Simulation summary

According to BEEF-vdW, hexagonal In₂IrZn(0001) surface (P6₃/mmc, No. 194) (8.6 Å thick film) has a calculated band gap of 0.0 eV.
At the hybrid DFT (HSE06) level, cubic AcHO(1 1 0) surface (F4̄3m, No. 216) (4.1 Å thick film) shows an ionization energy of 4.9 eV.
At the PBEsol+DMFT level, orthorhombic Al₂CoCu₂ (Fmmm, No. 69) shows a largest lasting moment of a d shell in the paramagnet of 0.287 μB, a largest instantaneous moment of a d shell of 1.323 μB and a mass enhancement of the quasiparticles of 1.454.
At the DFT (PBEsol) level, the (100) surface of LiBa2AlS4 (P21/m) (13.7 Å film) shows a surface energy of 0.6 J/m².
At the DFT (PBEsol) level, Rh substituting for Co in YCo2AlC (Cmcm) (1 in 12) shows a substitution energy of -0.5 eV.
According to MGGAC, tetragonal Al₂CaGa₂(1 0 0) surface (P4/nmm, No. 129) (6.4 Å thick film) has a work function of 4.2 eV.
At the DFT (PBEsol) level, triclinic Ag₃AuHg₄S₄ (P1̄, No. 2) (remark: doubtful: it relaxed to a cell whose proportions differ from the given one's by over 8%) shows a formation energy of -0.1 eV per atom.
At the DFT (PBEsol) level, tetragonal AsCaFRu(1 0 0) surface (P4/nmm, No. 129) (6.0 Å thick film) shows a surface energy of 1.4 J/m².
At the optB88-vdW level, Hf at the Ti position (7-fold site) in tetragonal Se₄Ti₅ (I4/m, No. 87) (1 of 15 replaced) (remark: doubtful: it includes the strain energy of another functional's geometry) shows a substitution energy of 0.3 eV.
According to HSEsol, the (110) surface of FePdNi4 (C2/m) (12.8 Å film) has a work function of 4.5 eV.
At the hybrid DFT (HSE06) level, Se substituting for P (site 3 of 4) in InAl3P2As2 (R3m) (6.25% Se) shows a calculated widest gap near the Fermi level of 1.596 eV and a calculated gap between filled and empty levels of 0.000 eV.
At the r2SCAN+rVV10 level, 1T-NbSe2 (P-3m1) shows a lattice constant a of 3.488 Å and a lattice constant c of 6.271 Å. As measured, NbSe2 (P-3m1) has a = 3.53, c = 6.29 Å (1T).
According to r2SCAN+D3(BJ), Ge at the Ru position in orthorhombic B₂Ru (1 of 8 replaced) has a density of states within about 0.4 eV of the Fermi level of 0.261 states/eV per atom.
According to hybrid DFT (HSE06), neutral antisite Hg on the Te sublattice in tetragonal CdHg₂SeTe₂ (I4̄m2, No. 119) (supercell size: 30 atoms) has a calculated widest gap near the Fermi level of 0.715 eV and a calculated gap between filled and empty levels of 0.715 eV.
According to DFT (PBEsol), orthorhombic Ga₂MnO₈W (Cmmm, No. 65) has a bulk modulus of 197 GPa.
At the hybrid DFT (HSE06) level, tetragonal BeN₂OSr₃(1 1 0) surface (P4/mmm, No. 123) (5.3 Å thick film) shows a mean distance to the nearest neighbour of 2.041 Å, a distance between the film's outermost nuclei of 2.787 Å and a shortest distance between two atoms of 1.553 Å.
According to hybrid DFT (HSE06), In at the Nb position (6-fold site) in tetragonal B₂Nb₃ (P4/mbm, No. 127) (1 of 18 replaced) has a substitution energy of 4.4 eV.
At the DFT (PBEsol) level, monoclinic Ca₂Sr₅ (C2/c, No. 15) shows a formation energy of 0.0 eV per atom.
At the DFT (PBEsol) level, monoclinic BaNi₃P₂(1 0 0) surface (C2/m, No. 12) (6.6 Å thick film) shows a work function of 2.5 eV.
At the r2SCAN+SOC level, Pb substituting for Pt in PtCu3 (Pm-3m) (1 in 8) shows a density of states within about 0.4 eV of the Fermi level of 0.304 states/eV per atom.
At the DFT (PBEsol) level, rhombohedral BiLiSn₃Te₅(112̄0) surface (R3m, No. 160) (4.4 Å thick film) shows an electron affinity of 3.8 eV.
According to r2SCAN-L, neutral antisite Ru on the Pt sublattice (next to 8 Al and 2 Cu) in tetragonal Al₈CuPt₂Ru (P422, No. 89) (24-atom supercell, elemental reference states) has a formation energy of 0.6 eV.
According to DFT (PBEsol), tetragonal CdCoO₂ (P4/mmm, No. 123) has a density of states within about 0.4 eV of the Fermi level of 0.877 states/eV per atom, a spin polarisation near the Fermi level of -85.71 %, a shear modulus (Hill average) of 38.22 GPa, a Young's modulus (Hill average) of 106.5 GPa, a largest spin moment on one atom of 2.590 μB and an energy of mixing from CdO and CoO in the Fm-3m structure of 194.7 meV/atom.
According to hybrid DFT (HSE06), a neutral Ti-on-W antisite (next to 12 Ti and 2 W) in TiW (Pmmn) (32-atom cell, Ti-rich) (remark: doubtful: it includes the strain energy of another functional's geometry) has a formation energy of 0.5 eV.
According to PET-OMat-S+D3(BJ) (machine-learned potential), tetragonal As₅In₆Sb (P4̄m2, No. 115) has an elastic constant C44 of 31.96 GPa, a Poisson's ratio (Hill average) of 0.302 and a Vickers hardness (empirical estimate) of 3.517 GPa.
According to DFT (r2SCAN), hexagonal Ga₃MnY₂ (P6₃/mmc, No. 194) has a volume of 19 Å³ per atom.
According to hybrid DFT (HSE06), tetragonal GaRh₂Ta(1 1 0) surface (P4/mmm, No. 123) (8.1 Å thick film) has a density of states within about 0.2 eV of the Fermi level of 0.539 states/eV per atom.
At the DFT (PBEsol) level, tetragonal CeCuOTe(1 0 0) surface (P4/nmm, No. 129) (8.1 Å thick film) shows a magnetic moment of 0.2 μB per atom.
According to DFT (r2SCAN), Al at the Zn position (next to 3 Au and 9 Zn) in hexagonal AuZn₅ (P6̄2m, No. 189) (3.33% Al-doped) has a lattice constant a of 4.692 Å, a lattice constant c of 4.615 Å, a mean distance from the doped site to its 12 nearest neighbours of 2.756 Å and a change in volume per atom of 1.076 %.
According to GFN1-xTB (tight binding), Ga at the Si position (site 6 of 6) in orthorhombic C₄Si₃ (Imm2, No. 44) (8.33% Ga-doped) has a density of states within about 0.4 eV of the Fermi level of 0.057 states/eV per atom.
At the HSEsol level, tetragonal GeInPd₅ (P4/mmm, No. 123) shows a density of states within about 0.4 eV of the Fermi level of 0.253 states/eV per atom.
At the hybrid DFT (HSE06) level, cubic Br₁₂Cs₃Pb₄Rb (Im3̄m, No. 229) shows an electron effective mass of 0.22 electron masses.